Calculated properties

cyclo[CH(O)CHCHCHCH]* on Rh(111) by rev-vdW-DF2 → shortest adsorbate-to-substrate O–Rh bond distance 1.98 Å, shortest adsorbate-to-substrate C–Rh bond distance 2.10 Å, O–C bond distance in the adsorbate 1.40 Å, maximum C-C bond length within the adsorbate 1.55 Å